Simulation summary

Y₂RuNi(110) surface (space group P4/mmm), 9.5 Å film
functional: LDA
calculated band gap: 0.00 eV